DFT-PBEsol gives ScMnGa (P4/nmm, #129) a frequency of the lowest Γ-point optical mode (negative values denote imaginary frequencies) of 114.6 1/cm.
DFT (LDA) predicts that YCrPd<sub>6</sub> (P4/mmm, #123) (remark: not the ground state) has a frequency of the lowest Γ-point optical mode (negative values denote imaginary frequencies) of 103.2 1/cm.
HISS gives Pb<sub>6</sub>SiGeO<sub>2</sub> (P4/mmm, #123) a frequency of the lowest Γ-point optical mode (negative values denote imaginary frequencies) of -96.11 1/cm.
SevenNet-l3i5 (machine-learned potential) predicts that Ba<sub>2</sub>LuRuO<sub>6</sub> (P4/mmm, #123) has a frequency of the lowest Γ-point optical mode (negative values denote imaginary frequencies) of -320.1 1/cm.
DFT-PBEsol gives Ag<sub>2</sub>Se<sub>3</sub> (Fdd2, #43) a frequency of the lowest Γ-point optical mode (negative values denote imaginary frequencies) of 16.25 1/cm.
MACE-MPA-0 (machine-learned potential) gives Zr2FeIr (P4/mmm) a frequency of the lowest Γ-point optical mode (negative values denote imaginary frequencies) of 83.34 1/cm.
PET-OMat-S (machine-learned potential) gives Be<sub>3</sub>MoN<sub>3</sub> (Cmcm, #63) a frequency of the lowest Γ-point optical mode (negative values denote imaginary frequencies) of -88.18 1/cm.
DFT-PBEsol predicts that ZrTiO<sub>4</sub> (I4<sub>1</sub>md, #109) (at 12 GPa) (remark: doubtful) has a frequency of the lowest Γ-point optical mode (negative values denote imaginary frequencies) of 18.68 1/cm.
Stillinger-Weber (force field) predicts that Hg<sub>3</sub>ZnSe<sub>3</sub>Te (Pm, #6) has a frequency of the lowest Γ-point optical mode (negative values denote imaginary frequencies) of 48.31 1/cm.
MACE-MPA-0 (machine-learned potential) predicts that an atomically thin sheet of Sn<sub>2</sub>PtS<sub>6</sub> has a frequency of the lowest Γ-point optical mode (negative values denote imaginary frequencies) of 47.80 1/cm.
SevenNet-0 (machine-learned potential) predicts that PtCoNi (P3m1, #156) has a frequency of the lowest Γ-point optical mode (negative values denote imaginary frequencies) of 11.71 1/cm.
PET-MAD-S 1.6 (machine-learned potential) gives Pb<sub>2</sub>ZnSn<sub>3</sub>S<sub>6</sub> (C2/m, #12) a frequency of the lowest Γ-point optical mode (negative values denote imaginary frequencies) of -115.8 1/cm.
MACE-MPA-0 (machine-learned potential) gives Y<sub>4</sub>In<sub>3</sub>GaO<sub>12</sub> (P-1, #2) a frequency of the lowest Γ-point optical mode (negative values denote imaginary frequencies) of 75.08 1/cm.
DFT-r2SCAN gives C40 CrSi2 (P6222) (-1% uniaxial strain along [0001]) a frequency of the lowest Γ-point optical mode (negative values denote imaginary frequencies) of 210.5 1/cm.
PET-OMat-S+D3(BJ) (machine-learned potential) gives Mg<sub>3</sub>Be<sub>3</sub>Se<sub>5</sub>Te (P3m1, #156) a frequency of the lowest Γ-point optical mode (negative values denote imaginary frequencies) of 27.63 1/cm.
DFT-PBEsol gives Cs<sub>4</sub>Au<sub>2</sub>PAs (Amm2, #38) a frequency of the lowest Γ-point optical mode (negative values denote imaginary frequencies) of 32.89 1/cm.
SevenNet-l3i5 (machine-learned potential) predicts that Hf<sub>3</sub>PN (Cmcm, #63) has a frequency of the lowest Γ-point optical mode (negative values denote imaginary frequencies) of 72.95 1/cm.
SevenNet-0 (machine-learned potential) predicts that EuZnSbF (P4/nmm, #129) has a frequency of the lowest Γ-point optical mode (negative values denote imaginary frequencies) of 41.31 1/cm.
PET-OMat-S (machine-learned potential) predicts that Ti<sub>2</sub>Fe<sub>2</sub>Rh<sub>2</sub>ZnAl (P-4m2, #115) has a frequency of the lowest Γ-point optical mode (negative values denote imaginary frequencies) of 126.4 1/cm.
MACE-MPA-0 (machine-learned potential) predicts that Ir<sub>4</sub>Ni<sub>3</sub>Ga (I4/mmm, #139) has a frequency of the lowest Γ-point optical mode (negative values denote imaginary frequencies) of 77.00 1/cm.
DFT-PBEsol gives FePtSe<sub>4</sub> (P2<sub>1</sub>/c, #14) (remark: doubtful) a frequency of the lowest Γ-point optical mode (negative values denote imaginary frequencies) of 69.11 1/cm.
MACE-MPA-0 (machine-learned potential) gives Cd<sub>5</sub>MgS<sub>3</sub>Te<sub>3</sub> (Cm, #8) a frequency of the lowest Γ-point optical mode (negative values denote imaginary frequencies) of 30.04 1/cm.
PET-OMAD-S+D3(BJ) (machine-learned potential) gives CSe<sub>2</sub> (P4<sub>2</sub>/mnm, #136) (at 0.5 GPa) a frequency of the lowest Γ-point optical mode (negative values denote imaginary frequencies) of 35.86 1/cm.
MACE-MPA-0 (machine-learned potential) gives Ti<sub>4</sub>W<sub>5</sub> (I4/mmm, #139) a frequency of the lowest Γ-point optical mode (negative values denote imaginary frequencies) of 105.0 1/cm.